orthorhombic Ca4MgN [Cmcm, no. 63]; r²SCAN+rVV10; layer net moment: 0.14 μB per formula unit; layer thickness between outermost nuclei: 6.84 Å; layer spacing in the crystal: 9.29 Å; shortest contact between layers: 3.62 Å
orthorhombic Pr2TiO5 [Pnma, no. 62], (210) facet, outermost layer 3 O, subsurface 2 O; r²SCAN (remark: 4f levels left out); tensile surface stress averaged over directions: 1.8 N/m
diamond cubic Si [Fd-3m, no. 227], substitutional germanium paired with substitutional germanium; HSE06 (remark: shallow levels aren't counted); only stable charge: 0 e
cubic Y2O3 [Ia-3, no. 206], diffusion of interstitial calcium, bixbyite, charge state +2; r²SCAN; migration barrier (in all three dimensions): 1.67 eV
2H-GaP, zinc-for-gallium substitution; HSE06; transition level above valence band (0/-1): 0.06 eV; transition level below conduction band (0/-1): 2.11 eV [experiment: GaP (F-43m): defect level above the valence band 0.07 eV (for Zn, acceptor), defect level above the valence band 69.7 meV (for Zn, acceptor)]
AgCuCdSiS4 [I-4], In on Cd's site; r²SCAN with HSE06 band edges; unpaired electrons (charge +1): 0.00; unpaired electrons (charge 0): 1; unpaired electrons (charge -1): 0.00
beta-Si3N4, carbon-for-silicon substitution paired with an oxygen-for-nitrogen substitution; HSE06 (remark: C_Si–O_N(-7) can rearrange into a lower defect; the host may rearrange around C_Si–O_N(-7); C_Si–O_N(-7) may not be converged; some electrons of C_Si–O_N(-7) may be the host's own; C_Si(-4) can rearrange into a lower defect; some electrons of C_Si(-4) may be the host's own; C_Si(-4) may not be converged; the host may rearrange around O_N(-3); some electrons of O_N(-3) may be the host's own); binding energy (positive if they attract) (C_Si(-4) + O_N(-3) → C_Si–O_N(-7)): 0.36 eV
FeGe [C2/m], (010) surface, ending in FeGe over FeGe; r²SCAN; moment within spheres of topmost atoms (Fe): 2.75 μB